Simulation summary

We ran r2SCAN on Sn4Au3InCu4 in I-42m (remark: doubtful) and found that its energy relative to the composition-weighted average of CuInSn and CuAuSn in their P42/mmc forms is -2.633 meV/atom.